Computed values

Crystal	Symmetry	System	Theory	Remark	Result
OH-terminated amorphous HfO2 (6.7 OH nm⁻²)	-	HfCl4 adsorbed on a full inhibitor layer of benzenethiol (bound by PhSH + OH* → C6H5S* + H2O; 4.2 per nm²), 1.19 nm² periodic slab model	r²SCAN+rVV10	one patch of a glass that a learned potential made	minimum Cl(molecule)–H(surface) distance 2.53 Å; closest approach of the molecule's Hf to any inhibitor S atom 2.59 Å; vertical distance of the precursor's Hf above the undisturbed layer's highest heavy atom -0.7 Å; net Bader charge on the adsorbed molecule -0.17 e
CuAl2	I4/mcm, tetragonal	H bound to the Al vacancy, H adjacent to 2 Al, relative to the vacancy-free host and H2 gas, pure Al as reservoir for the removed Al	DFT-r2SCAN	not checked against measurements	heat of solution without zero-point correction 1.48 eV; heat of solution with zero-point correction 1.53 eV
gaseous LaBr	-	name: lanthanum monobromide	CCSD(T)//ωB97X-D3(BJ)	not checked against measurements; a ground state's spin is unsure	adiabatic ionisation energy 5.74 eV; E(neutral) − E(anion) with both at the neutral equilibrium geometry 1.04 eV; EA_adiab 1.13 eV
amorphous mixed oxide of indium, gallium and zinc in the atomic proportions 10:1:1	-	O atom (bonded to 4 In; 3.30 Å from the defect) at an O vacancy (charge +2; the missing O was bonded to 2 In and 1 Zn; nearest metals In at 2.1 Å, Zn at 2.2 Å, In at 2.6 Å, In at 3.3 Å and In at 3.4 Å)	HSE06 on r²SCAN geometries	such values missed their lab check; a learned potential made the glass	¹⁷O quadrupolar coupling constant C_Q 2.68 MHz
a-InGaZnO4	-	O atom (neighbours Ga at 1.85 Å (which has 4 O), In at 2.10 Å (5 O), In at 2.14 Å (5 O)), melt-quench model no. 4, without defects, 1 eV smearing, energy calibration from the experimental ZnO peak position	r²SCAN with a full core hole	not checked against measurements; a learned potential made the glass	O K-edge XAS peak cross-section (1st of 2 peaks) 0.98 Mb; peak absorption cross section at the oxygen K edge (2nd peak out of 2) 0.97 Mb
reaction Mo(acac)* → Mo(CH3C(O)CHC(CH2)O)* + H* on Mo(321)	-	acac: acetylacetonate	rev-vdW-DF2	this method puts whole depositions too far uphill	reaction energy E_rxn, non-interacting separate adsorbates -0.70 eV
α-cristobalite SiO2(101) with 4.9 single silanols per nm²	-	S atom (in C2H7HfO2S; bonded to H and Hf; accepting an H bond from O) of the adsorbed product of the step O-Hf(OMe)3* + H2S → O-Hf(OMe)2(SH)* + MeOH (earlier: Hf(OMe)4 monomer binds at O-H and loses OMe as MeOH), coverage 0.61 per nm²	r²SCAN ΔSCF on r²SCAN+rVV10 geometries	not checked against measurements; the product may have lower forms	S 2p3/2 chemical shift referenced to the sulfur atom bonded to 2 H in the free H2S molecule -2.20 eV; initial-state contribution to the sulfur 2p3/2 chemical shift from sulfur with 2 bonded hydrogen neighbours in H2S vapour -0.45 eV; final-state relaxation contribution to the S 2p3/2 chemical shift from sulfur bonded to 2 hydrogen atoms in the free H2S molecule -1.75 eV
Ir(CF3C(O)CC(CF3)O) on the Ir(211) surface	-	-	rev-vdW-DF2	-	length of the longest C-F bond within the adsorbed species 1.35 Å